Calculated properties

We ran HSE06 on O vacancy in the vicinity of the a-Al2O3/a-HfO2 interface (4.1 Å into the amorphous HfO2 from interface 1, at a site bonded to 3 Hf) (remark: one site in one model; this method missed its lab check) and found that its Fermi-contact term A_iso for Hf-177, atom of highest spin density, q = -1 is 2.3 MHz.
We ran HSE06 on V_O near the interface of orthorhombic HfO2 with its (100) face on amorphous SiO2 (4.5 Å into the orthorhombic HfO2 from interface 2, at a site bonded to 3 Hf) (remark: one site in one model; this method missed its lab check) and found that its Fermi-contact term A_iso for Hf-177, atom of highest spin density, q = +1 is 207.6 MHz.